Simulation summary

Experimentally, HfSiO4 (I41/amd) has a = 6.58, c = 5.98 Å (hafnon, zircon type, X-ray diffraction) and a density of 7 g/cm³ (hafnon, zircon type). HSE06 gives hafnon (hafnium(IV) silicate) a lattice constant a of 6.560 Å, a lattice constant c of 5.946 Å, a density of 7.024 g/cm³, a mean distance to the nearest neighbour of 1.703 Å and a mean distance from Si to its 4 nearest neighbours of 1.621 Å.
LDA gives the neutral point defect V$_\text{K}$ in TlSe-type KInS$_2$ (I4/mcm, no. 140) (relative to the pure elements, supercell of 32 atoms) (remark: doubtful: it includes the strain energy of another functional's geometry) a formation energy of 3.74 eV.
optB86b-vdW gives a (100)-oriented VCr$_2$Mn surface (I4/mmm, no. 139) (film thickness 10.0 Å) a work function of 4.94 eV.
r2SCAN predicts that the neutral point defect V$_\text{Hg}$ (site 2 of 4) in Cd$_4$Hg$_4$S$_5$Te$_3$ (Pm, no. 6) (relative to the pure elements, supercell of 32 atoms) (remark: doubtful) has a formation energy of 1.44 eV.
PBEsol gives a (100)-oriented Cs$_2$SnCl$_2$I$_2$ surface (I4/mmm, no. 139) (film thickness 13.8 Å) an ionization potential of 4.59 eV.
LDA predicts that the neutral point defect V$_\text{Sn}$ (site 3 of 3) in Sn$_4$Ge$_4$SSe$_7$ (Pm, no. 6) (relative to the pure elements, supercell of 32 atoms) has a formation energy of 1.75 eV.
r²SCAN+rVV10 predicts that K3LaBr6 (R-3) has a theoretical widest gap near the Fermi level of 4.710 eV and a theoretical gap between filled and empty levels of 4.710 eV.
HSE06 predicts that a (110)-oriented Cs$_2$NaCrF$_6$ surface (Fm$\bar{3}$m, no. 225) (film thickness 6.1 Å) has a magnetic moment of 0.30 μB/atom.